Simulation summary

Compound, Space group, Functional, Remark, Result
Mg6AlBi, #38, r²SCAN, "metallic, and in good metals electrons carry most of the heat", "Pugh ratio (K/G) 2.78; longitudinal sound velocity 4.31 km/s; v_t 2.12 km/s; average sound velocity 2.38 km/s; Debye temperature 251 K; κ_L,min 0.59 W/m-K"
Sc4BiSb2Te, #10, r2SCAN+rVV10, -, ΔE_f -1.13 eV atom⁻¹
NiAuSe2, #11, HSE06, -, largest unsigned sphere-projected magnetic moment among nickel sites 1.16 μ_B
BaSrNi2As4, #38, r²SCAN, -, small-sphere absorption in water over the 400–700 nm range 21 μm²/μm³; small-sphere absorption in water over the 700–1350 nm range 7.7 μm²/μm³